Calculated properties

amorphous In-Ga-Zn oxide (In:Ga:Zn = 1:3:2), O atom (bonded to 2 In and 2 Ga at 1.90 to 2.47 Å), defect-free, quenched sample 6 / r2SCAN with semicore states (remark: such values missed their lab check; a learned potential made the glass) / quadrupole coupling C_Q of ¹⁷O: -3.31 MHz
a-InGaZnO (In:Ga:Zn = 1:4:1), Zn atom (bonded to 4 O; 3.66 Å from the defect) at interstitial H (charge -1; as H on metal; nearest metals Ga at 1.7 Å, Zn at 1.9 Å, Zn at 2.6 Å, Ga at 3.1 Å and Ga at 3.3 Å) / r2SCAN (remark: not checked against measurements; a learned potential made the glass; usually not the lowest form at this charge; without the cell's charged background, about 0.2 eV higher per unit of positive charge; with the core hole its sign may differ) / initial-state Zn 1s binding-energy shift (relative to its element's mean in the defect-free film): -0.08 eV / initial-state Zn 1s binding-energy shift (relative to the same atom without the defect): -0.32 eV
tetragonal GeO2, N_O defect, spin magnetic moments of 1 and 0 μB in charge states +4 and +3, respectively, metastable in charge state +3 / r2SCAN (remark: it has rearranged away from the named sites; the same atoms are lower as another defect; one charge is never the lowest (negative U); one charge would lose its carrier to a band; from an extrapolated curve; such values missed their lab check) / relaxation energy (charge +4, from the geometry of charge +3): 1.42 eV / Huang Rhys factor (charge +4, from the geometry of charge +3): 32
single interstitial Ir atom in a-ZnSnO3, charge state +3, averaged over cells / HSE06 on r2SCAN geometries (remark: not checked against measurements; a learned potential made the glass; a saddle is unconfirmed) / barrier to migrate 10 Å from its lowest site: 4.19 eV
zinc-blende InP in F-43m, interstitial As, neutral, 1 unpaired electron, 1e20 defects/cm³ / r2SCAN + T-matrix and Boltzmann transport (remark: this method missed its lab check; leaves out scattering by the defect's spin or reorientation; its structure depends on the supercell's size) / mean phonon-defect scattering rate (0.5 THz): 0.51 ns⁻¹ / mean phonon-defect scattering rate (1 THz): 50 ns⁻¹ / mean phonon-defect scattering rate (1.5 THz): 120 ns⁻¹ / mean phonon-defect scattering rate (2 THz): 84 ns⁻¹ / mean phonon-defect scattering rate (3 THz): 52 ns⁻¹
Y,Ta-codoped polar orthorhombic Hf0.5Zr0.5O2 (Pca2₁) with 6.25% Y and 6.25% Ta on the cation sites, coherent with the (001) plane of the polar phase at 0% biaxial strain, in its own most stable orientation, one SQS supercell (Hf14Zr14Y2Ta2O64) / r2SCAN (remark: not checked against measurements) / energy relative to the polar Pca21 film: 0.0 meV per formula unit
β-Si3N4 in P63/m, Ge on Si's site next to P on Si's site, net spin 0 μB at charge -1 and 1 μB at charge -2, in a metastable form at charge -2 / DD-r2SCAN (remark: it has rearranged away from the named sites; one charge is never the lowest (negative U); such values missed their lab check) / relaxation energy (charge -1, from the geometry of charge -2): 1.62 eV / Huang Rhys factor (charge -1, from the geometry of charge -2): 36 / effective phonon energy (charge -1, along the -1/-2 configuration coordinate): 41 meV / relaxation energy (charge -2, from the geometry of charge -1): 1.25 eV / Huang Rhys factor (charge -2, from the geometry of charge -1): 28 / effective phonon energy (charge -2, along the -1/-2 configuration coordinate): 40 meV
the reaction HfH(cyclo[CCHCHCHCH])(Cp)* → Hf(cyclo[CCHCHCHCH])(Cp)* + H* on Hf/N-terminated HfN(100) / rev-vdW-DF2 (remark: this method puts whole depositions too far uphill) / reaction energy (each species adsorbed separately): 0.78 eV
ZnEt2 adsorbed on bare IrO2(110), coverage 0.83 per nm², intact / r2SCAN+rVV10 (remark: the thin slab distorts; at best metastable, as a reacted form is lower in r2SCAN+rVV10) / shortest bond from adsorbate Zn to surface O: 2.08 Å / shortest bond from adsorbate H to surface Ir: 1.82 Å / largest change in Zn-C bond length on adsorption: 0.071 Å / largest change in C-H bond length on adsorption: 0.066 Å / largest change in C-C bond length on adsorption: -0.014 Å
α-Al2O3, Ga_Al-Ga_Al complex, charge +1, spin 1/2, about C1 symmetry, nucleus: O with 4 Al at 1.89 to 2.08 Å, 2.42 Å from the atom with the most spin / DD-PBE0 on HSE06 geometries / isotropic ¹⁷O hyperfine coupling a: -33.3 MHz / axial ¹⁷O hyperfine coupling b (A∥ = a + 2b): -37.0 MHz / quadrupole coupling eQVzz/h of ¹⁷O: -2.06 MHz / net spin on the atom (in its Voronoi cell): 0.214 electrons
diamond cubic Si in Fd-3m, No. 227, Zn_Si-Cr_i complex, charge +1, spin 3/2, about C3v symmetry, nucleus: Si with 4 Si at 2.35 to 2.37 Å, 6.03 Å from the atom with the most spin, mean of 6 alike / DD-PBE0 on HSE06 geometries (remark: may be spin-contaminated) / net spin on the atom (in its Voronoi cell): -0.014 electrons
monoclinic ZrO2 in P21/c, La on Zr's site next to a vacancy of O, charge +1, on the O site with 3 Zr at 2.05 to 2.16 Å, atom: O with 4 Zr at 2.12 to 2.41 Å, 2.2 Å from the defect / PBEsol ΔSCF on r2SCAN geometries (remark: such values missed their lab check) / core-level O 1s binding-energy shift (relative to the same site in the perfect crystal): 0.59 eV / core-level O 1s binding-energy shift (relative to the mean over O's sites in the perfect crystal): 0.82 eV
homogeneous gas reaction HfF4 + SiCl3 → HfF3 + SiCl3F (abstraction route) / CCSD(T)//ωB97X-D3(BJ) (remark: the same calculation in ωB97M-V missed its lab check on activation energies; part of the path wasn't followed, so the barrier may be higher; strong spin-orbit coupling is left out; its basis overbinds saddles with such heavy atoms, so the barrier is probably too low) / transition-state enthalpy at 298 K (relative to the separated reactants, doublet path): 18.9 kJ/mol
the gas-phase dissociative ionization e⁻ + CuCl(PMe3) → CuCl + PMe3⁺ + 2 e⁻ / CCSD(T)//ωB97X-D3(BJ) (remark: not checked against measurements) / thermochemical threshold energy at 0 K: 10.30 eV
monoclinic HfO2, space group P21/c, doped with gadolinium (6.25% of cation sites) and containing 1.56% compensating oxygen vacancies, coherent with the (111) plane of the polar phase at +1% biaxial strain, in its own most stable orientation, one SQS supercell (Hf30Gd2O63) / PBEsol (remark: not checked against measurements; the monoclinic phase is strongly distorted) / energy relative to the polar Pca21 film: 42.0 meV per formula unit
a-InGaZnO (In:Ga:Zn = 1:3:6), O atom (bonded to 1 Ga and 3 Zn; 2.83 Å from the defect) at an O vacancy (charge +2; the missing O was bonded to 1 Ga and 2 Zn; nearest metals Zn at 2.3 Å, Zn at 2.4 Å, Ga at 2.5 Å, Zn at 2.9 Å and Ga at 3.0 Å) / LAK on r2SCAN geometries (remark: such values missed their lab check; a learned potential made the glass) / quadrupole coupling C_Q of ¹⁷O: -2.49 MHz
the gas-phase protolysis Sc(Me-amd)3 + CH3OH → Sc(Me-amd)2(CH3O) + HMe-amd, HMe-amd: N,N'-dimethylacetamidine, Me-amd: N,N'-dimethylacetamidinate / transition-state theory with Eckart tunneling on PW6B95-D3(BJ)//ωB97X-D3(BJ) (remark: the same calculation in ωB97M-V missed its lab check on rates; overstated, as the saddle lies below the reactants) / log10 of the rate constant in cm³ molecule⁻¹ s⁻¹ (100 °C, high-pressure limit): -10.4 / log10 of the rate constant in cm³ molecule⁻¹ s⁻¹ (200 °C, high-pressure limit): -11.5 / log10 of the rate constant in cm³ molecule⁻¹ s⁻¹ (300 °C, high-pressure limit): -12.2 / log10 of the rate constant in cm³ molecule⁻¹ s⁻¹ (400 °C, high-pressure limit): -12.7
a bilayer of GaSe-type Ga2SSe (S-Ga-Ga-Se from the bottom) on GaSe in AbbA CbbC stacking, sites lettered from the bottom, anions in capitals, strained to a common lattice / HSE06-D3(BJ) on r2SCAN+rVV10 geometries (remark: not checked against measurements) / electrostatic potential step (vacuum above minus below): 212.9 mV
As2Se3 in non-crystalline form, one He atom, bottleneck of one cell, d(center–nearest atom) = 2.15 Å in the unperturbed host, guest–host d_min = 2.62 Å for He···Se / r2SCAN on r2SCAN+rVV10 geometries (remark: not checked against measurements; a learned potential made the glass; the top is approximate, as no saddle converged) / barrier to permeation (highest point of the easiest path through the glass, relative to the free gas): 0.53 eV / barrier to diffusion (highest point of the easiest path through the glass, relative to the lowest site): 0.44 eV
CH3C* → CH2C* + H* on the Al-terminated Ni2Al3(10-11) surface / harmonic transition-state theory on RPBE//rev-vdW-DF2 / log10 of the forward rate constant in s⁻¹ (200 °C): -0.7 / log10 of the forward rate constant in s⁻¹ (300 °C): 1.6 / log10 of the forward rate constant in s⁻¹ (400 °C): 3.3 / log10 of the backward rate constant in s⁻¹ (300 °C, per site at unit coverages): 4.4
amorphous In-Ga-Zn oxide (In:Ga:Zn = 1:2:1), O atom (bonded to 2 Ga and 2 Zn; 2.56 Å from the defect) at interstitial H (charge -1; as a hydroxyl; nearest metals Ga at 2.2 Å, Zn at 2.4 Å, Zn at 2.5 Å, Ga at 2.5 Å and Zn at 2.6 Å) / HSE06 on r2SCAN geometries (remark: such values missed their lab check; a learned potential made the glass; metals trap two of the electrons, and in HSE06 such forms are almost never as stable as charge +1; includes a lasting rearrangement of the glass) / quadrupole coupling C_Q of ¹⁷O: 1.99 MHz
o-HfO2 in Pca21, No. 29, C_O-C_O complex, charge -1, spin 1/2, on the O site with 4 Hf at a mean 2.18 Å and the O site with 4 Hf at a mean 2.18 Å, about C1 symmetry, nucleus: Hf with 6 O at 2.04 to 2.26 Å and 1 C at 2.45 Å, 3.55 Å from the atom with the most spin, mean of 2 alike / r2SCAN on HSE06 geometries (remark: the electron may be partly the host's own) / net spin on the atom (in its Voronoi cell): 0.068 electrons
a-InGaZnO (In:Ga:Zn = 2:1:2), O atom (bonded to 3 In and 1 Ga; 2.82 Å from the defect) at interstitial H (charge -1; as a hydroxyl; nearest metals In at 2.6 Å, In at 2.6 Å, Zn at 2.8 Å, In at 2.9 Å and Zn at 3.1 Å) / r2SCAN (remark: not checked against measurements; a learned potential made the glass; it may ionize in a larger cell; metals trap two of the electrons, and in HSE06 such forms are almost never as stable as charge +1; without the cell's charged background, about 0.2 eV higher per unit of positive charge; with the core hole its sign may differ) / initial-state O 1s binding-energy shift (relative to its element's mean in the defect-free film): -0.39 eV / initial-state O 1s binding-energy shift (relative to the same atom without the defect): -0.44 eV
clean Ir(111), surface Ir atom (bonded to 9 Ir, and to C of the adsorbate; 0.2 Å above the adsorbate-free surface's top heavy atom) beside the adsorbed product of the step Ni(CO)4 → Ni(CO)3* + CO*, coverage 0.98 × 10¹⁴ cm⁻² / PBEsol ΔSCF on r2SCAN+rVV10 geometries (remark: its lab check passed, but had no case like this; the product may have lower forms) / core-level Ir 4f7/2 binding energy (from the Fermi level, calibrated to one measured line): 60.97 eV / core-level Ir 4f7/2 binding-energy shift (relative to the substrate's own line): 0.16 eV
α-cristobalite SiO2(101) with 4.9 single silanols per nm², reaction O-H* + Al(iBu)3 → O-Al(iBu)2* + isobutane (first ligand exchange), 1.63 nm² cell / transition-state theory on r2SCAN+rVV10 (remark: this method missed its lab check on barriers) / log10 of the rate constant of crossing the barrier in s⁻¹ (from the adsorbed state, 100 °C): 7.2 / log10 of the rate constant of crossing the barrier in s⁻¹ (from the adsorbed state, 200 °C): 8.4 / log10 of the rate constant of crossing the barrier in s⁻¹ (from the adsorbed state, 300 °C): 9.2 / log10 of the rate constant of crossing the barrier in s⁻¹ (from the adsorbed state, 400 °C): 9.7
amorphous In-Ga mixed oxide with a molar In-to-Ga ratio of 2:1, O atom (bonded to 2 In and 1 Ga; 3.39 Å from the defect) at an O vacancy (charge +2; the missing O was bonded to 2 In and 1 Ga; nearest metals Ga at 1.9 Å, In at 2.5 Å, In at 2.8 Å, In at 3.2 Å and In at 3.6 Å) / r2SCAN (remark: such values missed their lab check; a learned potential made the glass; includes a lasting rearrangement of the glass) / quadrupole coupling C_Q of ¹⁷O: 5.26 MHz / field-gradient asymmetry η: 0.56
bixbyite In2O3 in Ia-3, No. 206, Al_In-Mo_In complex, charge +1, spin 1, on the In site with 6 O at a mean 2.18 Å and the In site with 6 O at a mean 2.19 Å, about C1 symmetry, nucleus: In with 6 O at 2.13 to 2.28 Å, 3.31 Å from the atom with the most spin / HSE06 (remark: the isotropic part lacks core polarization) / principal ¹¹⁵In hyperfine value (smallest in size): 86.3 MHz / principal ¹¹⁵In hyperfine value (middle in size): 86.6 MHz / principal ¹¹⁵In hyperfine value (largest in size): 89.8 MHz
gaseous Ta(NEt2), name: (diethylamido)tantalum / binary-encounter-Bethe (BEB) theory on G0W0 levels//ωB97X-D3(BJ) (remark: not checked against measurements) / total electron-impact ionization cross section at 50 eV: 21.7 Å² / total electron-impact ionization cross section at 70 eV: 22.1 Å² / total electron-impact ionization cross section at 100 eV: 20.9 Å² / total electron-impact ionization cross section at 200 eV: 16.0 Å² / total electron-impact ionization cross section at 500 eV: 9.21 Å² / total electron-impact ionization cross section at 1000 eV: 5.54 Å²
Ru(0001) surface with a 1/4 ML p(2×2) oxygen adlayer in hcp hollow sites, surface O atom (bonded to 3 Ru, and to Hf of the adsorbate; 0.1 Å above the adsorbate-free surface's top heavy atom) beside intact adsorbed Hf(NEt2)4, coverage 0.57 × 10¹⁴ cm⁻² / PBEsol ΔSCF on r2SCAN+rVV10 geometries (remark: its lab check passed, but had no case like this) / core-level O 1s binding energy (from the Fermi level, calibrated to one measured line): 530.72 eV
reaction Co(EtCp)2* → Co(cyclo[C(CHCH3)CHCHCHCH])(EtCp)* + H* on Si-terminated CoSi2(111) precovered with 2.0 (EtCp) per nm², slab cell with a surface area of 1.49 nm² / optB88-vdW//rev-vdW-DF2 (remark: the same calculation in rev-vdW-DF2 missed its lab check on clean surfaces' barriers; the layer rearranges into a higher form than its reference, and a lower one may exist; the search may have missed a lower arrangement of the layer) / activation barrier from the adsorbed reactant: 1.72 eV / energy of the transition state relative to the gas-phase reactant: 0.46 eV / energy of the transition state less that on the clean surface, both relative to the gas: 1.03 eV
MgAl2O4 spinel in Fd-3m, Au on Mg's site, with the pure elements as reservoirs / HSE06 (remark: not checked against measurements) / formation energy with Fermi level in mid gap: 8.32 eV / most stable charge with Fermi level in mid gap: -1 e / formation energy with Fermi level at valence band top (charge +2): 5.85 eV / formation energy with Fermi level at valence band top (charge +1): 6.90 eV / formation energy with Fermi level at valence band top (charge 0): 8.68 eV / formation energy with Fermi level at valence band top (charge -1): 11.92 eV
β-ZrF4(100) bearing one additional ZrF4 unit, reaction Zr* + DME(g) → Zr(DME)* (DME = 1,2-dimethoxyethane) at the added Zr atom (originally bonded to 6 F), 1.54 nm² slab cell / rev-vdW-DF2//r2SCAN+rVV10 (remark: not checked against measurements) / reaction energy of the ligand's uptake: -1.93 eV